| crystal | case | method | remark | result |
|---|---|---|---|---|
| MoF<sub>5</sub>/Mo<sub>5</sub>Si<sub>3</sub>(110) (Si-terminated) | - | optB88-vdW//rev-vdW-DF2 | the same calculation in rev-vdW-DF2 missed its lab check on binding energies; some starts fell apart, so it may be short-lived | harmonic free energy of adsorption at 10 Pa (200 °C) -1.19 eV; harmonic free energy of adsorption at 10 Pa (300 °C) -0.88 eV; harmonic free energy of adsorption at 10 Pa (400 °C) -0.58 eV |
| 4H-SiC | defect pair of an O interstitial and F incorporated on the C sublattice, 4H polytype, quasi-cubic carbon site, 0 charge state, spin-1/2, approximately Cs symmetry | HSE06 | probably depends on the cell's size | net spin on all the C atoms 0.20 electrons; net spin on all the F atoms 0.02 electrons; net spin on all the O atoms 0.02 electrons; net spin on all the Si atoms 0.76 electrons |
| F in-diffusion at Mo(321) (stepped surface) | θ_F = 1.8 atoms/nm², lowest surface minimum → lowest subsurface minimum ≤ 2.15 Å deep | RPBE + harmonic transition-state theory on rescaled rev-vdW-DF2 geometries and vibrations | not checked against measurements | log10 of the rate constant in s⁻¹ (200 °C) -51.4; log10 of the rate constant in s⁻¹ (300 °C) -40.3; log10 of the rate constant in s⁻¹ (400 °C) -32.4 |
| gaseous HfI2 | name: hafnium diiodide | ωB97X-D3(BJ) | - | Hf-I distance (center to ligand) 2.640 Å; I-Hf-I angle 180 degrees |
| amorphous In-Ga-Zn oxide (In:Ga:Zn = 1:1:4) | O atom (neighbours Ga at 1.85 Å (which has 4 O), Zn at 1.99 Å (4 O), Zn at 2.06 Å (4 O), Zn at 2.40 Å (4 O); 2.82 Å from the defect) at an O vacancy (charge 0; the missing O was bonded to 2 Ga and 1 Zn; nearest metals Ga at 1.4 Å, Ga at 1.6 Å, Zn at 1.7 Å, Ga at 3.1 Å and Ga at 3.5 Å), 1 eV broadening, energy scale calibrated to ZnO's measured peak | LAK with a full core hole on r²SCAN geometries | not checked against measurements; a learned potential made the glass | peak cross-section of the O K-edge absorption (1st of 4 peaks) 1.09 Mb; peak cross-section of the O K-edge absorption (2nd of 4 peaks) 0.92 Mb; peak cross-section of the O K-edge absorption (3rd of 4 peaks) 0.46 Mb; peak cross-section of the O K-edge absorption (4th of 4 peaks) 0.44 Mb |
| hafnon (HfSiO<sub>4</sub>) | Cu incorporated on the Hf sublattice, lowest-energy configuration for each charge state | HSE06 | the supercell may bias an open shell's anisotropy; not checked against measurements | change in formation energy at a hydrostatic volume change of -1.5% (charge -1, Fermi level at the valence band top) -48 meV; change in formation energy at a hydrostatic volume change of +1.5% (charge -1, Fermi level at the valence band top) 23 meV; change in formation energy at -2% biaxial strain in the (001) plane (charge -1, Fermi level at the valence band top) -327 meV; change in formation energy at +2% biaxial strain in the (001) plane (charge -1, Fermi level at the valence band top) 150 meV; change in formation energy at -1% strain under uniaxial stress along [100] in the most favourable orientation (charge -1, Fermi level at the valence band top) -76 meV; change in formation energy at +1% strain under uniaxial stress along [100] in the most favourable orientation (charge -1, Fermi level at the valence band top) 28 meV |
| underdense amorphous InGaZnO<sub>4</sub> of density 5.53 g/cm³ | O atom (bonded to 2 Ga and 1 Zn; 2.81 Å from the defect) at an O vacancy holding two H (charge +2; as one H on metal and a hydroxyl; the missing O was bonded to 1 In and 2 Ga; nearest metals Ga at 1.7 Å, In at 2.2 Å, Ga at 2.5 Å, Zn at 3.0 Å and Ga at 3.5 Å) | HSE06 on r²SCAN geometries | such values missed their lab check; a learned potential made the glass | quadrupole coupling C_Q of ¹⁷O 5.02 MHz |
| amorphous Al<sub>2</sub>O<sub>3</sub> on an amorphous InGaZnO<sub>4</sub> substrate | Zn atom (bonded to 4 O at 1.93 to 2.09 Å; 2.1 Å from the defect's centre; 6.8 Å into the amorphous InGaZnO4 from the interface) at an O vacancy (charge +2; 6.4 Å into the amorphous InGaZnO4 from the interface) in a stack | HSE06 ΔSCF | atoms' shifts narrowly missed their lab check; one small model of the interface; includes a wider rearrangement of the stack; atoms move off their sites; the defect has rebonded away from its first site | core-level Zn 2p binding-energy shift (relative to the same atom without the defect) 0.89 eV |